DFT results

Boltzmann equation in PET-MAD, on a structure that the potential relaxed and DFT didn't predicts that CaZnSbCl in P-3m1 (temperature: 300) has a MLIP-BTE mean free path Λ50 at 50% thermal conductivity accumulation at room temperature of 30.0 nm.

Boltzmann equation in PET-MAD, on a structure that the potential relaxed and DFT didn't gives monoclinic SnZn₁₆P₁₂ in No. 15 (temperature: 300) a MLIP-BTE mean free path Λ50 at 50% thermal conductivity accumulation at room temperature of 2.7 nm, a phonon thermal conductivity along a at room temperature from the BTE with MLIP force constants of 0.90 W/mK, a κph,b (300 K, MLIP + BTE) of 0.94 W/mK and a MLIP-based BTE lattice thermal conductivity along c at room temperature of 0.60 W/mK.

Boltzmann equation in PET-MAD, on a structure that the potential relaxed and DFT didn't predicts that orthorhombic ZrPbSe₃ in No. 62 (temperature: 300) has a MLIP-BTE mean free path Λ50 at 50% thermal conductivity accumulation at room temperature of 8.4 nm.

Boltzmann equation in PET-MAD, on a structure that the potential relaxed and DFT didn't gives monoclinic CuPbTlSiO₄ in No. 14 (temperature: 300) a MLIP-BTE mean free path Λ50 at 50% thermal conductivity accumulation at room temperature of 5.4 nm, a phonon thermal conductivity along a at room temperature from the BTE with MLIP force constants of 0.59 W/mK, a κph,b (300 K, MLIP + BTE) of 0.53 W/mK and a MLIP-based BTE lattice thermal conductivity along c at room temperature of 0.40 W/mK.